Computed values

When monoclinic Ga2Se5 [C2] (temperature: 300) is calculated with Boltzmann equation in PET-MAD, on a structure that the potential relaxed and DFT didn't, the relative coherence contribution to the lattice thermal conductivity at 300 K (BTE, machine-learned potential) is 2.02 %, the four-phonon scattering rate normalized to the total rate for heat-carrying phonons at 300 K (BTE with MLP force constants) is 8.3 %, the MLIP-BTE mean free path Λ50 at 50% thermal conductivity accumulation at 300 K is 24.5 nm, the a-axis lattice thermal conductivity at 300 K (BTE, machine-learned potential) is 0.38 W m⁻¹ K⁻¹, the b-axis lattice thermal conductivity at 300 K (machine-learned interatomic potential, phonon BTE) is 7.48 W m⁻¹ K⁻¹ and the lattice thermal conductivity along the c axis at 300 K (BTE, MLIP) is 1.19 W m⁻¹ K⁻¹.
When In4Sn [R-3m] is calculated with r2SCAN+rVV10, from the Fermi surface, the average plasma frequency is 9.56 eV.